Calculated properties

crystal, method, valence offset (film less substrate) [eV], conduction offset (film less substrate) [eV]
calcium bromide (010) (Pnnm)/ScPdSb(110) (F-43m) heterostructure, r2SCAN+rVV10 with HSE06 band edges, -4.13, 1.35
Fm-3m Rb2Se(110) on P-4m2 AlInAs2(112) [zincblende (110)], r2SCAN+rVV10 with HSE06 band edges, -1.32, -0.08